compound  system  functional  remark  result
C2H6 on partially silylated alpha-cristobalite SiO2(101) with 2.4 OSiMe3 and 2.4 OH per nm²  intact molecule, surface coverage 0.61 nm^-2  RPBE-D3//r²SCAN+rVV10  not checked against measurements; one of several forms of this termination  adsorption energy E_ads (negative = exothermic) -0.32 eV
CF2/In0.5Ga0.5As(110), clean surface  intact molecule, surface coverage 0.69 nm^-2  ωB97M-V//r²SCAN+rVV10  the same calculation in r2SCAN+rVV10 missed its lab check; the alloy is an ordered stand-in; a bond of the surface opens  adsorption energy E_ads (negative = exothermic) -1.31 eV
SiMe3Cl adsorbed on bare bixbyite In2O3(111)  intact molecule, surface coverage 0.56 nm^-2  rev-vdW-DF2//r²SCAN+rVV10  not checked against measurements; at best metastable, as a reacted form is lower in r2SCAN+rVV10  adsorption energy E_ads (negative = exothermic) -0.84 eV
cyclo[CH2CH2CH2CHCH] adsorbate on the Si-terminated IrSi(011) facet (axes b < a < c)  -  rev-vdW-DF2  this method missed its lab check  E_ads (negative if bound) -1.23 eV; formation energy with CH4(g) and H2(g) as reference states 3.58 eV
H2S adsorbed on chlorinated α-Al2O3(0001), with 5.1 terminal Cl and 5.1 bridging OH per nm²  coverage 0.73 per nm², intact  rev-vdW-DF2//r²SCAN+rVV10  not checked against measurements  adsorption energy E_ads (negative = exothermic) -0.36 eV
adsorbed SiH4 on the O-terminated TiN(111) surface, where O fully occupies the next N layer and every third O carries one H  intact molecule, surface coverage 1.08 nm^-2  r²SCAN+rVV10  not checked against measurements; an idealized termination  adsorption energy E_ads (negative = exothermic) -0.31 eV
trifluoroacetylacetone (enol) adsorbed on Si(100)-(2×1), with one OH and one H on each dimer, and every OH on the same side of the row  intact molecule, surface coverage 0.85 nm^-2  r²SCAN+rVV10  not checked against measurements; at best metastable, as a reacted form is lower in r2SCAN+rVV10  adsorption energy E_ads (negative = exothermic) -0.69 eV
Al(NMe2)3 adsorbed on fluorinated monoclinic HfO2(-111), with 18.3 F per nm²  intact molecule, surface coverage 0.76 nm^-2  HSE06-D3//r²SCAN+rVV10  not checked against measurements; counts from the monomer, though the vapour can be largely dimers; the surface is metastable, as it has a lower form; a bond of the surface opens  adsorption energy E_ads (negative = exothermic) -2.05 eV
F atom adsorbed on Mo(110) at a Si precoverage of 14.3 nm⁻²  in-plane cell area 1.12 nm²  RPBE//rev-vdW-DF2  the same calculation in rev-vdW-DF2 missed its lab check on clean surfaces  E_ads (negative if bound) -4.63 eV; shift in adsorption energy vs. the clean surface (positive if weaker) -0.02 eV
Rh(CH2CHCH2)(CO)2 adsorbed at the Si-terminated (011) face of MnP-structured RhSi, with axes b < a < c  -  r²SCAN+rVV10//rev-vdW-DF2  the same calculation in rev-vdW-DF2 missed its lab check  E_ads (negative if bound) -3.15 eV; formation energy w.r.t. Rh(s) + CH4(g) + H2O(g) + H2(g) 5.46 eV
SiF3CH3 on the silicon-terminated (021) surface of C49-phase TiSi2 (lattice parameters a < c < b)  -  optB88-vdW//rev-vdW-DF2  the same calculation in rev-vdW-DF2 missed its lab check  E_ads (negative if bound) -0.36 eV; formation energy relative to CH4(g), SiH4(g), HF(g) and H2(g) -4.39 eV
BHF2 adsorbed on the Ir(211) surface  -  RPBE//rev-vdW-DF2  the same calculation in rev-vdW-DF2 missed its lab check; some starts fell apart, so it may be short-lived  E_ads (negative if bound) 0.12 eV; formation energy E_f with respect to gaseous HF, BH3 and H2 -2.60 eV
Cu(111) with adsorbed Cr(CO)6 and no other surface species or termination layer  intact molecule, surface coverage 1.14 nm^-2  vdW-DF2  the same calculation in r2SCAN+rVV10 missed its lab check; at best metastable, as a reacted form is lower in r2SCAN+rVV10  adsorption energy E_ads (negative = exothermic) -0.33 eV
CH3CHNCH3(ads) on the mixed Sc–Si termination of ScSi(010) (unit cell edges c < a < b)  -  RPBE//rev-vdW-DF2  the same calculation in rev-vdW-DF2 missed its lab check; the program warned about an electronic state  E_ads (negative if bound) -0.68 eV; formation energy E_f with respect to gaseous CH4, NH3 and H2 3.12 eV
adsorbed atomic nitrogen on the pristine α-MoO3(010) surface  adsorbate loading of 0.77 per nm²  r²SCAN+rVV10  not checked against measurements; at best metastable, as a reacted form is lower in r2SCAN+rVV10; a bond of the surface opens  adsorption energy E_ads (negative = exothermic) -2.14 eV; adsorption energy relative to ½ N2 2.66 eV
HfCl4* on rutile TiO2(110) chlorinated with 2.6 on-top and 2.6 bridging Cl per nm²  intact molecule, surface coverage 0.87 nm^-2  RPA@PBEsol//r²SCAN+rVV10  not checked against measurements; depends on the slab's thickness  adsorption energy E_ads (negative = exothermic) -0.87 eV
Hf(NMe2)4 adsorbed on amorphous Si3N4 with 4.3 NH2 and 4.3 NH per nm²  coverage 0.86 per nm², intact  RPA+rSE@PBEsol//r²SCAN+rVV10  not checked against measurements; one small patch, and a learned potential made the glass; the surface is metastable, as it has a lower form; a bond of the surface opens  adsorption energy E_ads (negative = exothermic) -1.73 eV
adsorbed Co(CO)3(NO) on the silicon-terminated (111) surface of CoSi2 already bearing 3.6 CO per square nanometer  in-plane cell area 1.12 nm²  RPBE//rev-vdW-DF2  the same calculation in rev-vdW-DF2 missed its lab check on clean surfaces  E_ads (negative if bound) 0.20 eV; shift in adsorption energy vs. the clean surface (positive if weaker) -0.01 eV
adsorbed CH3 on an unsupported MoS2 monolayer  intact molecule, surface coverage 0.72 nm^-2  RPBE-D3//r²SCAN+rVV10  not checked against measurements; the gap nearly closes, so it's sensitive to the cell and method  adsorption energy E_ads (negative = exothermic) -0.22 eV
iPrOH adsorbed on bare NiAl(110)  intact molecule, surface coverage 1.08 nm^-2  rev-vdW-DF2  the same calculation in r2SCAN+rVV10 missed its lab check  adsorption energy E_ads (negative = exothermic) -0.84 eV
MoCl5/m-ZrO2(-111) (clean surface)  intact molecule, surface coverage 0.75 nm^-2  RPBE-D3//r²SCAN+rVV10  not checked against measurements; at best metastable, as a reacted form is lower in r2SCAN+rVV10  adsorption energy E_ads (negative = exothermic) -2.92 eV
Pd(111) with adsorbed PH3 and no other surface species or termination layer  intact molecule, surface coverage 0.95 nm^-2  RPBE  the same calculation in r2SCAN+rVV10 missed its lab check  adsorption energy E_ads (negative = exothermic) -1.04 eV
HCOOH adsorbate on dimerized Si0.5Ge0.5(100), 2×1 reconstruction, every dimer atom carrying exactly one H  intact molecule, surface coverage 0.82 nm^-2  HSE06-D3//r²SCAN+rVV10  not checked against measurements; one random arrangement of the alloy; at best metastable, as a reacted form is lower in r2SCAN+rVV10  adsorption energy E_ads (negative = exothermic) -0.33 eV
adsorbed SiH2 on clean Pnma NiSi(010), with b the shortest cell edge  intact molecule, surface coverage 0.89 nm^-2  r²SCAN+rVV10  not checked against measurements; the thin slab distorts; the surface is metastable, as it has a lower form; at best metastable, as a reacted form is lower in r2SCAN+rVV10; a bond of the surface opens  adsorption energy E_ads (negative = exothermic) -4.10 eV